Calculated properties

With rVV10, we obtain for an atomically thin sheet of hexagonal GaInS$_{2}$ (space group P6$_{3}$mc, no. 186) (1 layer thick) a hole eff. mass (directional harmonic avg.) of 3.275 m0.